First-principles data

pristine (0001) facet of α-phase Al2O3, surface Al atom (bonded to 3 O, and to Cl of the adsorbate; 0.3 Å above the adsorbate-free surface's top heavy atom) beside reacted SiCl4 (split into Cl3Si (on Al and O) and Cl (on Al)), at a coverage of 0.73/nm² by r²SCAN on r²SCAN+rVV10 geometries (remark: other products may be lower) -> Al Bader charge (ground state) 2.46 e, q_Bader(Al) with the core hole (hole charge included) 2.88 e
wurtzite AlN (P63mc), Ga on Al's site next to a vacancy of N, charge -1 by r²SCAN (remark: the vacancy's electrons may be shared out unevenly) -> atoms-in-molecules (AIM) charge of one aluminum atom 2.1 Å from the defect's center 2.23 e, average net Bader charge of 2 aluminum atoms at a distance of 2.4 Å from the defect centre 1.69 e, average net Bader charge of 2 nitrogen atoms at a distance of 2.5 Å from the defect centre -2.23 e, atoms-in-molecules (AIM) charge of one nitrogen atom 2.6 Å from the defect's center -2.25 e, atoms-in-molecules (AIM) charge of one nitrogen atom 3.1 Å from the defect's center -2.41 e, average net Bader charge of 2 nitrogen atoms at a distance of 3.2 Å from the defect centre -2.41 e
clean (110)-oriented NiAl surface, surface Al atom (bonded to 6 Ni and 2 Al, and to F of the adsorbate; 0.3 Å above the adsorbate-free surface's top heavy atom) beside reacted hexafluorobutadiene (split into 2 × F (on Al) and C4F4 (on Al and Ni)), at a coverage of 1.08/nm² by r²SCAN on r²SCAN+rVV10 geometries (remark: other products may be lower) -> Al Bader charge (ground state) 1.93 e, q_Bader(Al) with the core hole (hole charge included) 0.74 e
clean (110)-oriented RuAl surface, surface Al atom (bonded to 6 Ru and 3 Al, and to 2 C of the adsorbate; 0.3 Å below the adsorbate-free surface's top heavy atom) beside reacted thiophene (rearranged), at a coverage of 1.00/nm² by r²SCAN on r²SCAN+rVV10 geometries (remark: other products may be lower) -> Al Bader charge (ground state) 2.12 e, q_Bader(Al) with the core hole (hole charge included) 1.04 e